Calculated properties

| Crystal | Symmetry | Case | Method | Result |
|---|---|---|---|---|
| Li₃MnSc₂S₆ | C2/m, No. 12 | - | HSE06 hybrid DFT | calculated minimum direct band gap 0.55 eV |
| FrAtBr₂ | R3̄m, No. 166 | - | r²SCAN+rVV10 | energy above hull (E_hull) 0.0 meV atom⁻¹; crystallographic density Dx 6.05 g/cm3; E_form (SOC) -1.147 eV/atom |
| Pd3AuSb6Te2 | R-3 | 121Sb Mössbauer spectrum | r2SCAN meta-GGA | isomer shift at Sb nuclei (InSb standard) -1.54 mm/s; antimony nuclear quadrupole coupling e²Qq -2.49 mm/s; Vzz(Sb) 5.67 ×10²¹ V/m²; EFG asymmetry parameter η at the Sb site 0.93 |
| 12R-K₂LiAlF₆ | - | - | r2SCAN meta-GGA | C11 96.2 GPa; C12 31.8 GPa; C13 25.0 GPa; C33 114 GPa; C44 26.2 GPa; C14 0.3 GPa |
| K2Ni(CO3)2 | R-3m | - | HSE06 hybrid DFT | maximum absolute site-projected moment within Ni spheres 1.77 Bohr magnetons |
| MnGa₂TeSe₃ | P1, No. 1 | - | r²SCAN+rVV10 | C24 -4.3 GPa; C25 -1.6 GPa; C26 1.7 GPa; C34 -2.8 GPa; C35 -3.8 GPa; C36 0.5 GPa |
| CuMn₂(AsO₄)₂ | P1̄, No. 2 | - | r²SCAN+U | K/G 2.41; longitudinal wave speed cL 4.92 km s⁻¹; vt 2.54 km s⁻¹; Debye sound velocity vD 2.85 km s⁻¹; characteristic Debye temperature Θ 363 K; minimum lattice thermal conductivity κ_min 1.0 W/mK |
| Mg₄PdAl | I422, No. 97 | - | r2SCAN meta-GGA | bulk modulus B0 63 GPa |
| SrHfO3 | Imma | - | r²SCAN + spin-orbit coupling | VB spin splitting 0.00 meV; linear-in-k valence-band spin-splitting parameter 0.00 eV Å; spin-splitting energy ΔE (CB) 0.00 meV; conduction band spin splitting parameter αc 0.00 eV Å |
| Ba₃Cu₂Ag₄ | C2/m, No. 12 | - | r2SCAN meta-GGA | enthalpy of formation -0.18 eV/atom |
| NiPtTeO₆ | P4₂nm, No. 102 | - | r²SCAN+U | bulk modulus B0 213 GPa |
| BaPtGa4 | Cmcm | - | r2SCAN meta-GGA | resistivity–mean free path product along the worst axis 30.4 ×10⁻¹⁶ Ω m² |
| Nd₃EuO₄Cl₄ | Pmm2, No. 25 | - | r²SCAN shifted to the HSE06 gap | RI at 589 nm (along a) 2.04; b-axis refractive index at 589 nm 1.99; refractive index nc at 589 nm 1.92 |
| ordered K₀.₅Na₀.₅ReO₄ | C2/m, No. 12 | - | r²SCAN shifted to the HSE06 gap | E_onset (direct absorption, α = 1/μm) 5.87 eV; calculated offset of the absorption onset above the band gap 0.04 eV; E_onset (direct absorption, α = 10/μm) 5.90 eV; α at 589 nm (direct transitions only) 0.00 per μm; ideal solar conversion efficiency of a 0.5 micron thick PV cell without phonon-assisted absorption 0.0 % |
| NaLuPd₆O₈ | Pm3̄, No. 200 | - | r2SCAN meta-GGA | bulk modulus B0 182 GPa |
| Tm₂OS₂ | P2₁/c, No. 14 | - | r2SCAN meta-GGA | NN Tm–O separation 2.20 angstrom; NN Tm–S separation 2.68 angstrom |